Within r2SCAN, tetragonal AlCu2MgLa (No. 119) is found to have an electric field gradient (EFG) V_zz at lanthanum nuclei of 6.31 ×10²¹ V/m², a η of the EFG at La of 0.00, a magnitude of C_Q(La) of 31.4 MHz, a frequency of the uppermost La NQR line of 6.74 MHz, an electric field gradient (EFG) V_zz at magnesium nuclei of -0.07 ×10²¹ V/m² and a η of the EFG at Mg of 0.00.

rhombohedral Cr3Al2CoS8 (No. 160) was studied in r2SCAN, where its electric field gradient (EFG) V_zz at cobalt nuclei equals -1.59 ×10²¹ V/m², its η of the EFG at Co equals 0.00, its magnitude of C_Q(Co) equals 16.2 MHz, its frequency of the uppermost Co NQR line equals 3.46 MHz, its electric field gradient (EFG) V_zz at chromium nuclei equals -0.57 ×10²¹ V/m² and its η of the EFG at Cr equals 0.66.

Within r2SCAN+rVV10, rhombohedral ZrGa2I6 (No. 148) is found to have an electric field gradient (EFG) V_zz at gallium nuclei of 0.35 ×10²¹ V/m², a η of the EFG at Ga of 0.00, a magnitude of C_Q(Ga) of 1.43 MHz, a frequency of the uppermost Ga NQR line of 0.717 MHz, an electric field gradient (EFG) V_zz at zirconium nuclei of 0.36 ×10²¹ V/m² and a η of the EFG at Zr of 0.00.

Within r2SCAN+rVV10, tetragonal Cd2GeSiAs4 (No. 82) is found to have an electric field gradient (EFG) V_zz at germanium nuclei of 0.091 ×10²¹ V/m², a η of the EFG at Ge of 0.00, a magnitude of C_Q(Ge) of 0.430 MHz, a frequency of the uppermost Ge NQR line of 0.072 MHz, an electric field gradient (EFG) V_zz at silicon nuclei of 0.167 ×10²¹ V/m² and a η of the EFG at Si of 0.00.

hexagonal GaCoHf (No. 189) was studied in r2SCAN, where its electric field gradient (EFG) V_zz at hafnium nuclei equals 9.72 ×10²¹ V/m², its η of the EFG at Hf equals 0.16, its magnitude of C_Q(Hf) equals 792 MHz, its frequency of the uppermost Hf NQR line equals 169 MHz, its electric field gradient (EFG) V_zz at gallium nuclei equals 4.21 ×10²¹ V/m² and its η of the EFG at Ga equals 0.33.

orthorhombic MoNbGe (No. 62) was studied in r2SCAN, where its electric field gradient (EFG) V_zz at niobium nuclei equals 3.25 ×10²¹ V/m², its η of the EFG at Nb equals 0.10, its magnitude of C_Q(Nb) equals 25.1 MHz, its frequency of the uppermost Nb NQR line equals 4.19 MHz, its electric field gradient (EFG) V_zz at molybdenum nuclei equals -5.37 ×10²¹ V/m² and its η of the EFG at Mo equals 0.20.

triclinic C15H10N2O (No. 2) was studied in r2SCAN+rVV10, where its electric field gradient (EFG) V_zz at oxygen nuclei equals 16.6 ×10²¹ V/m², its η of the EFG at O equals 0.58, its magnitude of C_Q(O) equals 10.3 MHz and its frequency of the uppermost O NQR line equals 2.92 MHz.

Cu3Au2Al2 (C2/m) was studied in r2SCAN, where its electric field gradient (EFG) V_zz at aluminum nuclei equals -1.02 ×10²¹ V/m², its η of the EFG at Al equals 0.82, its magnitude of C_Q(Al) equals 3.61 MHz and its frequency of the uppermost Al NQR line equals 0.984 MHz.

monoclinic La5BaP6 (No. 12) was studied in r2SCAN+rVV10, where its electric field gradient (EFG) V_zz at barium nuclei equals 1.07 ×10²¹ V/m², its η of the EFG at Ba equals 0.67, its magnitude of C_Q(Ba) equals 6.11 MHz and its frequency of the uppermost Ba NQR line equals 3.28 MHz.

Within r2SCAN, hexagonal Al3FeZr3Ge2 (No. 189) is found to have an electric field gradient (EFG) V_zz at zirconium nuclei of -2.73 ×10²¹ V/m², a η of the EFG at Zr of 0.08, a magnitude of C_Q(Zr) of 11.6 MHz, a frequency of the uppermost Zr NQR line of 3.48 MHz, an electric field gradient (EFG) V_zz at iron nuclei of -1.61 ×10²¹ V/m² and a η of the EFG at Fe of 0.39.

monoclinic PbBa3I2 (No. 15) was studied in r2SCAN+rVV10, where its electric field gradient (EFG) V_zz at lead nuclei equals -7.02 ×10²¹ V/m² and its η of the EFG at Pb equals 0.26.

florenskyite (FeTiP) was studied in r2SCAN, where its electric field gradient (EFG) V_zz at phosphorus nuclei equals 1.15 ×10²¹ V/m² and its η of the EFG at P equals 0.75.

Within r2SCAN, URuS3 (Pnma) is found to have an electric field gradient (EFG) V_zz at ruthenium nuclei of -6.74 ×10²¹ V/m², a η of the EFG at Ru of 0.39, a magnitude of C_Q(Ru) of 74.9 MHz and a frequency of the uppermost Ru NQR line of 21.8 MHz.

Within r2SCAN, tetragonal SnNi6Se2 (No. 107) is found to have an electric field gradient (EFG) V_zz at tin nuclei of -1.72 ×10²¹ V/m² and a η of the EFG at Sn of 0.02.

orthorhombic SnSr2SeS3 (No. 40) was studied in r2SCAN+rVV10, where its electric field gradient (EFG) V_zz at tin nuclei equals 3.80 ×10²¹ V/m², its η of the EFG at Sn equals 0.19, its electric field gradient (EFG) V_zz at selenium nuclei equals 33.6 ×10²¹ V/m² and its η of the EFG at Se equals 0.14.

Within r2SCAN, rhombohedral Ag6CaF8 (No. 148) is found to have an electric field gradient (EFG) V_zz at silver nuclei of 8.36 ×10²¹ V/m², a η of the EFG at Ag of 0.85, an electric field gradient (EFG) V_zz at calcium nuclei of 0.91 ×10²¹ V/m², a η of the EFG at Ca of 0.00, a magnitude of C_Q(Ca) of 0.902 MHz and a frequency of the uppermost Ca NQR line of 0.193 MHz.